First-principles data

- silanol-terminated SiO$_2$(101) in the α-cristobalite structure, α$_{OH}$ = 4.9 OH/nm² (single silanols only), reaction O-Mo(NtBu)2(NMe2)* + H2O → O-Mo(NtBu)(NHtBu)(NMe2)(OH)* (addition across a double bond; following O-H* + Mo(NtBu)2(NMe2)2 → O-Mo(NtBu)2(NMe2)* + HNMe2; the grafted Mo is bonded to one O of the surface), 1.63 nm² cell: r2SCAN+rVV10 zero-point energy correction to the activation energy from the adsorbed state -0.09 eV, ZPE contribution to the saddle-point energy relative to the separated reactants -0.04 eV, zero-point energy correction to the adsorption energy before reaction 0.06 eV, zero-point vibrational contribution to the energy of reaction, with the separated reactants as the zero of energy and the product as the final state 0.12 eV
- clean monoclinic WO$_3$(001) surface, etch step CH3F(g) → CH3 (on 1 O) + F (on 1 W) (CH3F breaking its C-F bond), 1.08 nm² cell: r2SCAN+rVV10 zero-point correction to the activation barrier from the adsorbed state -0.02 eV, change in zero-point energy from the separated reactants to the transition state 0.04 eV, zero-point correction to the adsorption energy before reaction 0.06 eV, difference in zero-point vibrational energy between the product and the separated reactants 0.06 eV